Simulation summary

an O vacancy with added N near the interface of amorphous Al2O3 on amorphous InGaZnO4, 6.6 Å into the amorphous InGaZnO4 from interface 2
functional: r2SCAN
remark: one site in one model; shallow levels aren't counted; the defect moves or rebonds away from this site; includes a wider rearrangement of the stack; a more oxidized form may be more stable
preferred charge state for a Fermi level at the valence band top of amorphous InGaZnO4: 5 e
stable charge state with the Fermi level at the conduction band minimum of a-InGaZnO4: -1 e

N_O defect near the interface between amorphous SiO2 and the amorphous InGaZnO4 beneath it, 6.5 Å into the amorphous InGaZnO4 from interface 1, at a site bonded to 1 Ga + 1 In + 1 Zn
functional: TASK
remark: one site in one model; shallow levels aren't counted; includes a wider rearrangement of the stack; a lower state of another sort isn't counted; a more oxidized form may be more stable
preferred charge state for a Fermi level at the valence band top of amorphous InGaZnO4: 5 e
stable charge state with the Fermi level at the conduction band minimum of a-InGaZnO4: -1 e

interstitial O near the interface of amorphous HfO2 on amorphous InGaZnO4, 0.8 Å into the amorphous HfO2 from interface 2, bonded to 1 Hf + 1 In + 1 O at charge 0, bonded to 3 Hf + 1 In at charge -2
functional: r2SCAN
remark: one site in one model; shallow levels aren't counted
preferred charge state for a Fermi level at the valence band top of amorphous InGaZnO4: 0.00 e
stable charge state with the Fermi level at the conduction band minimum of a-InGaZnO4: -2 e